In$_{2}$GaTe$_{3}$ (space group P-3m1, no. 164), biaxial ε$_{∥}$ = +1%, (0001) plane by PBEsol (remark: doubtful) => Drude plasma frequency for light polarized along c 5.718 eV, strain energy per atom 1.062 meV/atom
VInF$_{3}$ (space group Pm-3m, no. 221), biaxial ε$_{∥}$ = -2%, (111) plane by PBE0 => volume 15 Å3/atom
W$_{2}$IrCu (space group Cmmm, no. 65) by HSE06 => calculated band gap 0.0 eV
ordered Mg$_{0.5}$Cd$_{0.5}$Te$_{0.5}$S$_{0.5}$ (space group Pm, no. 6), shear strain of +1.8% between the [001] and [010] directions by evGW0@r2SCAN => calculated band gap 2.4 eV
CaLaZnNbO6 (space group P1) by PBEsol => elastic Debye temperature θ$_{D}$ 435.6 K
TaHfMo$_{2}$P$_{4}$ (space group Amm2, no. 38) by PET-OMat-S (machine-learned potential) (remark: without LO-TO splitting) => top zone-centre optical mode 408 cm^-1
ScInTe$_{3}$ (space group P2$_{1}$/m, no. 11) by PET-MAD-S 1.6+D3(BJ) (machine-learned potential) => formation energy per atom -0.9 eV/atom
CdMgSSe (space group R3m), +0.75% biaxial strain in the (0001) plane by HSE06 => calculated band gap 2.2 eV